{"compound": "GeSi2N4", "space_group": "Imma", "system": "neutral Si vacancy (6-fold site), 28-atom cell, from the pure elements", "method": "PET-OMat-S (machine-learned potential)", "defect formation energy [eV]": 8.5}
{"compound": "orthorhombic GePt", "system": "(010) slab, 3.7 Å thick layer", "method": "revPBE", "work function [eV]": 4.6}
{"compound": "S4SnZr", "space_group": "P-3m1", "system": "neutral sulfur-on-tin antisite, 24-atom host supercell, chemical potentials taken from the elemental phases", "method": "SevenNet-l3i5+D3(BJ) (machine-learned potential)", "defect formation energy [eV]": 3.5}
{"compound": "corundum (Al2O3)", "method": "GGA-PBE", "highest zone-centre vibration of the computed cell [cm⁻¹]": 719.5}
{"compound": "Br7ClH8Sr8", "space_group": "C2/m", "system": "small pair separation", "method": "r²SCAN", "interaction energy of the pair (negative for attraction) [eV]": -0.003}
{"compound": "O6SnTi2", "space_group": "C222", "method": "GGA-PBE", "remark": "doubtful", "hole mass (harmonic mean over directions) [m_e]": 2.807}
{"compound": "ilmenite-type LiNbO3", "space_group": "R-3", "system": "(11-20) slab, 5.2 Å thick layer", "method": "GGA-PBE", "electron affinity [eV]": 3.4, "expt.": "LiNbO3 (R3c): electron affinity = 1.5 eV"}
{"compound": "CuPt", "space_group": "P4/mmm", "method": "GGA-PBEsol", "remark": "doubtful: the cell and its end members may not have kept one structure", "energy of mixing from Pt and Cu in the Fm-3m structure [meV/atom]": -113.7}
{"compound": "InN3Sc2", "space_group": "C2/m", "system": "(100) slab, 14.2 Å thick layer", "method": "LDA", "work function [eV]": 4.4}
{"compound": "NaAuO2", "space_group": "C2/m", "system": "(100) surface, 6.0 Å film", "method": "PBE+D4", "remark": "doubtful: it includes the strain energy of another functional's geometry", "surface energy [J/m²]": 0.4}
{"compound": "rutile O2V", "space_group": "P42/mnm", "system": "(100) slab, 11.3 Å thick layer", "method": "GGA-PBEsol", "work function [eV]": 5.7, "expt.": "O2V (P21/c): work function = 4.81 eV"}
{"compound": "In2Ga6As5N3", "space_group": "Pm", "method": "r2SCAN+D4", "remark": "doubtful: it includes the strain energy of another functional's geometry", "energy of formation [eV per atom]": -0.2}
{"compound": "Al2LiRh", "space_group": "Fm-3m", "system": "germanium replacing aluminum, 1 in every 16 substituted", "method": "vdW-DF-cx", "remark": "doubtful: it includes the strain energy of another functional's geometry", "substitution energy [eV]": 0.5}
{"compound": "ordered Si0.5Ge0.5", "space_group": "P-3m1", "system": "biaxially strained by -1.2% in the (0001) plane", "method": "WC", "computed gap between filled and empty levels [eV]": 0.051}
{"compound": "ordered Zr0.25Ti0.75O2", "space_group": "C222", "system": "neutral hydrogen interstitial, 36-atom host supercell, chemical potentials taken from the elemental phases", "method": "r²SCAN", "remark": "doubtful: it includes the strain energy of another functional's geometry", "defect formation energy [eV]": 0.4}
{"compound": "Si2CGe", "space_group": "Pmn21", "system": "(100) surface, 6.6 Å film", "method": "PET-MAD-S 1.6 (machine-learned potential)", "surface energy [J/m²]": 0.8}
{"compound": "ordered Pb2SnSe0.5S0.5Te2", "space_group": "Cm", "method": "GGA-PBE", "mean electron mass [electron masses]": 0.15}
{"compound": "ordered Mg0.25Cd0.5Zn0.25S", "space_group": "P3m1", "method": "MACE-MPA-0 (machine-learned potential)", "energy of formation [eV per atom]": -0.9}
{"compound": "SnSSe", "space_group": "Pm", "system": "sheet, 2 layers", "method": "SevenNet-l3i5+D3(BJ) (machine-learned potential)", "cleavage energy [J/m²]": 0.3}
{"compound": "AlTi", "space_group": "Pmmm", "system": "(110) slab, 9.5 Å thick layer", "method": "GGA-PBEsol", "surface energy [J/m²]": 1.6}
{"compound": "GaInO4Zn", "space_group": "R3m", "system": "(11-20) slab, 5.0 Å thick layer", "method": "HSE06@PBE", "electron affinity [eV]": 4.5}
{"compound": "hcp Ge", "system": "(0001) slab, 5.0 Å thick layer", "method": "LDA", "work function [eV]": 4.3, "expt.": "Ge (Fd-3m): work function = 4.62 eV (mean of literature values)"}
{"compound": "ordered SnS1.5Se0.5", "space_group": "Cm", "system": "sheet, 2-layer slab", "method": "HSE06@PBE", "remark": "doubtful", "electron affinity [eV]": 4.9}
{"compound": "AlGa2N3", "space_group": "Immm", "system": "(010) slab, 8.3 Å thick layer", "method": "PBE0@PBE", "ionization potential [eV]": 5.6}